Computed values

methyl-terminated OSG (SiCOH) with Me/Si = 1.0 (Si22C22O33H66 cell), reaction Si-CH3 + HBr → Si-Br + CH4 of one molecule with one Si-CH3 bond, scission of one 1.85 Å bond chosen for its low-energy product, with 2 O and 2 C around the attacked silicon and 3 H and 1 Si around the leaving carbon, whose other bonds lie 111°, 111° and 112° from it | PBE0-D3(BJ) on r2SCAN+rVV10 geometries (remark: the glass is a bond-switching model) | theoretical gap of the cell at Γ (before the molecule comes): 7.66 eV | theoretical gap of the cell at Γ (with the molecule beside it, before it reacts): 7.67 eV | theoretical gap of the cell at Γ (at the transition state): 5.70 eV | theoretical gap of the cell at Γ (in the product): 7.70 eV
the gas-phase dissociative ionization e⁻ + SbH(iPr)2 → Sb(iPr)2⁺ + H + 2 e⁻ | ωB97M-V//ωB97X-D3(BJ) (remark: not checked against measurements) | thermochemical threshold energy at 0 K: 9.89 eV
Al3Ir (P6_3/mmc, No. 194), suspended 0.56 nm diameter [10-10]-oriented nanowire, 12 atoms per unit cell, composition Al9Ir3 | RPBE on rescaled r2SCAN geometries (remark: partly reconstructed from the ideal cut) | density of states at the Fermi level (broadened, with the Fermi level inside its gap): 0.237 states/(eV atom)
zircon (ZrSiO4), V_Si center, total magnetic moment 0 μB for q = -2 and 1 μB for q = -3, metastable configuration at q = -2 | r²SCAN (remark: one charge is never the lowest (negative U); a lower electronic state was found; such values missed their lab check) | relaxation energy (charge -2, from the geometry of charge -3): 1.14 eV | relaxation energy (charge -3, from the geometry of charge -2): 4.63 eV
initially bare Si(100), with buckled dimers (p(2×2)), after adding 13.5 F per nm², one impact of a neutral 25 eV Ne atom, incident along the normal, aimed at a point 0.1 Å from the highest Si atom, on a line that passes 1.30 Å from F 0.8 Å above the top and 1.50 Å from F 0.6 Å above the top, slab at 0 K, depths below the host's highest atom, negative above it | r2SCAN molecular dynamics (remark: one trajectory, not a mean) | kinetic energy of the slab (at 34.4 fs): 11.76 eV | kinetic energy of the slab (at 43.4 fs): 12.81 eV | kinetic energy of the slab (at 52.3 fs): 10.06 eV | kinetic energy of the slab (at 61.2 fs): 6.60 eV | kinetic energy of the slab (at 70.1 fs): 5.56 eV | kinetic energy of the slab (at 110.9 fs): 5.94 eV
reaction Al(C2H5)2(Cp)* → Al(C2H5)2* + (Cp)* on Al-terminated D023-ZrAl3(110) | harmonic transition-state theory on RPBE//rev-vdW-DF2 (remark: a reactant or product has no intact minimum) | log10 of the reaction probability per collision from the gas (300 °C): -9.3
low-cristobalite SiO2(101) (single-silanol coverage: 4.9 nm⁻²), loss peak (mostly the O-H stretch of weakly hydrogen-bonded OH bonded to Si; the lower in wavenumber of 2 such) in the infrared difference spectrum (after less before, reacting groups only, field normal to the surface, 20 cm-1 line width) of the step O-HfI3* + H2S → O-HfI2(SH)* + HI (earlier: HfI4 binds at O-H and loses I as HI), simulation cell of 1.6 nm² | r2SCAN+rVV10 (remark: such values missed their lab check in r2SCAN+rVV10; the product may have lower forms) | harmonic wavenumber: 3617 cm-1
non-crystalline In–Ga–Zn oxide with [In]:[Ga]:[Zn] = 4:1:1, O atom (bonded to 3 In and 1 Zn; 3.00 Å from the defect) at an O vacancy (charge 0; the missing O was bonded to 3 In; nearest metals In at 1.7 Å, In at 2.1 Å, In at 2.5 Å, In at 3.1 Å and In at 3.1 Å) | HSE06 on r2SCAN geometries (remark: such values missed their lab check; a learned potential made the glass; it may ionize in a larger cell; the sign means little, as η is near 1) | quadrupole coupling C_Q of ¹⁷O: -2.62 MHz
reaction Mo(CH2CHCH2)Cp(CO)2* → MoCp(CO)2* + CH2CHCH2* on Mo(110) precovered with 4.6 O per nm², A = 1.75 nm² | harmonic transition-state theory on r2SCAN+rVV10//rev-vdW-DF2 (remark: the same calculation in rev-vdW-DF2 missed its lab check on clean surfaces' barriers; may be too fast, as any rise to the separated fragments isn't counted) | log10 of the forward rate constant in s⁻¹ (200 °C): 7.0 | log10 of the forward rate constant in s⁻¹ (300 °C): 8.0 | log10 of the forward rate constant in s⁻¹ (400 °C): 8.7
hydroxylated α-Al2O3(0001) surface with 15.3 bridging OH groups per nm², Ru atom (in a molecule with no bond to the surface; bonded to 10 C) of intact adsorbed (2,4-dimethylpentadienyl)(ethylcyclopentadienyl)ruthenium, surface coverage 0.73 nm⁻² | HSE06 ΔSCF on r2SCAN+rVV10 geometries (remark: not checked against measurements; less sure for a transition metal in a compound) | core-level Ru 3d5/2 binding-energy shift (relative to Ru bonded to 10 C in gaseous Ru(EtCp)(dmpd)): -0.83 eV
V_N–F pair near the Si3N4/Al0.25Ga0.75N heterointerface on the polar faces, interface 1, a-Si3N4 on the metal face of Al0.25Ga0.75N(0001), 1.2 Å into the Si3N4 | r²SCAN (remark: one site in one model; a metastable level in HSE06; the same calculation in HSE06 missed its lab check) | transition level above valence band of Al0.25Ga0.75N (+2/+1): 2.16 eV | transition level above valence band of Al0.25Ga0.75N (+1/0): 1.65 eV
O vacancy with added H near the interface of SiO2 on the polar faces of 4H-SiC (model 3), depth 0.8 Å in a-SiO2 from interface 1, on Si-face 4H-SiC (0001) | HISS (remark: one site in one model; the passivant doesn't stay bonded at the defect; not checked against measurements) | binding energy (positive if bound) relative to a free H atom (charge +2 before and after): 2.43 eV
zinc-blende ZnS, C_Zn center, each chemical potential set to the energy per atom of the pure element | HSE06 (remark: not checked against measurements) | formation energy with Fermi level at valence band top (charge -2): 12.61 eV
Cu(111) (clean surface), Ge atom (in GeH3; bonded to 3 H, and to 3 Cu of the surface) of the adsorbed product of the step GeH4 → GeH3* + H*, surface coverage 1.14 nm⁻² | RPBE ΔSCF on r2SCAN+rVV10 geometries (remark: not checked against measurements; a 3p hole stands in for the 3d one; the product may have lower forms) | core-level Ge 3d5/2 binding-energy shift (relative to Ge bonded to 4 H in gaseous GeH4, after adding the adsorbate-free surface's work function): -2.82 eV
indium(III) phosphide, In_i center, charge-state-specific ground-state geometry | DD-r2SCAN | isotropic principal value of the elastic dipole (positive if it expands the crystal) (charge +3, Fermi level at the valence band top): 14.8 eV
surface reaction AlH(CH3)2Cl* → AlH(CH3)Cl* + CH3* on θ-phase CuAl2(101) (Al/Cu termination) | harmonic transition-state theory on rev-vdW-DF2 (remark: this method missed its lab check on barriers; a bond is so stretched that an adsorbate may be little more than its pieces; the barrier may be far too high, as the path may not begin at the reactant's lowest pose) | log10 of the forward rate constant in s⁻¹ (200 °C): 3.5 | log10 of the forward rate constant in s⁻¹ (300 °C): 5.0 | log10 of the forward rate constant in s⁻¹ (400 °C): 6.1